DFT results

1. zinc-blende GaP [F-43m], vacancy of P, charge -2, spin 1/2, about C2 symmetry, nucleus: P with 4 Ga at 2.36 to 2.39 Å, 6.39 Å from the atom with the most spin, mean of 2 alike: r2SCAN on HSE06 geometries (remark: this charge is never the stable one; the isotropic part lacks core polarization) isotropic ³¹P hyperfine coupling constant 68.1 MHz, b(³¹P) (A∥ = a + 2b) 3.07 MHz
2. the gas-phase dissociation Ru(allyl)Br(CO)⁺ → Ru(allyl)(CO)⁺ + Br: ωB97M-V//ωB97X-D3(BJ) (remark: not checked against measurements) dissociation energy D_0 2.13 eV